Computed values

When the band of the antisymmetric deformation of CH3 bonded to N (the lower in wavenumber of 2 such; 2 modes per cell) at the reacting site after the step O-H* + O-Hf(NEtMe)3* → (O)2Hf(NEtMe)2* + HNEtMe (earlier: Hf(NEtMe)4 binds at O-H and loses NEtMe as HNEtMe) on OH-terminated amorphous SiO$_2$ (4.1 OH nm⁻²) (cell area 1.5 nm²) is calculated with r2SCAN+rVV10 (remark: not checked against measurements; one small patch, and a learned potential made the glass; the product may have lower forms), the infrared band strength per cell for out-of-plane polarisation is 6.9 km/mol. When the band of the torsion of SH bonded to Zn (mixed with the bend of SH bonded to three Zn; the higher in wavenumber of 2 such; one mode per cell) on zinc-blende ZnS(110) with 1 ML of H$_2$S (one per surface Zn), one-third dissociated into SH and H (cell area 1.2 nm²) is calculated with rev-vdW-DF2 (remark: not checked against measurements), the infrared band strength per cell for out-of-plane polarisation is 0.1 km/mol. When the band of the rock of NH2 bonded to Al (mixed with the Al-N stretch of NH2 bonded to Al; 6 modes per cell) at the reacting site before the step N-H* + MoO2Cl2 → N-MoO2Cl* + HCl on AlN(10-10) passivated with one NH$_2$ group on every outermost Al and one H atom on every outermost N (cell area 0.9 nm²) is calculated with rev-vdW-DF2 (remark: not checked against measurements), the infrared band strength per cell for out-of-plane polarisation is 64 km/mol. When the band of the Ge-H stretch of GeH bonded to Ge and two Si (one mode per cell) at the reacting site after the step GeH4(g) → GeH3* + H* (at the two atoms of one dimer (bare Ge and bare Ge)) on Si(001)-(2×1) slab with the remaining surface sites passivated by hydrogen (cell area 2.4 nm²) is calculated with PBEsol (remark: not checked against measurements; the product may have lower forms), the infrared band strength per cell for out-of-plane polarisation is 17 km/mol. We ran rev-vdW-DF2 on the band of the skeletal bend at N bonded to two C and Hf (mixed with the skeletal bend at Hf bonded to four N and Si; one mode per cell) at the reacting site after the step Hf(NEtMe)4 → Hf(NEtMe)3* + NEtMe* on bare beta-Si$_3$N$_4$ (0001) (cell area 1.5 nm²) (remark: not checked against measurements; the product may have lower forms) and found that its infrared band strength per cell for out-of-plane polarisation is 0.0 km/mol. When the band of the bend of OH bonded to Ge and Hf (the higher in wavenumber of 2 such; one mode per cell) at the reacting site after the step O-H* + HfCl4 → O-HfCl3* + HCl on (2×1)-reconstructed Ge(100) surface with each dimer capped by one OH and one H and all OH on the same side of the row (cell area 1.3 nm²) is calculated with rev-vdW-DF2 (remark: not checked against measurements; the product may have lower forms), the infrared band strength per cell for out-of-plane polarisation is 81 km/mol. We ran r2SCAN+rVV10 on the band of the bend of OH bonded to two La (mixed with the bend of OH bonded to three La; the lower in wavenumber of 2 such; one mode per cell) on La$_2$O$_3$(0001) (hexagonal, hydroxylated, 10.0 OH/nm²) (cell area 1.2 nm²) (remark: not checked against measurements; one of several forms of this termination) and found that its infrared band strength per cell for out-of-plane polarisation is 12 km/mol. When the band of the C-H stretch of CH3 bonded to N (the 3rd highest in wavenumber of 3 such; 2 modes per cell) at the reacting site after the step SiMe3(NMe2) → SiMe3* + NMe2* on clean alpha-Al$_2$O$_3$ (0001) (cell area 1.4 nm²) is calculated with r2SCAN+rVV10 (remark: not checked against measurements; the product may have lower forms), the infrared band strength per cell for out-of-plane polarisation is 2.8 km/mol.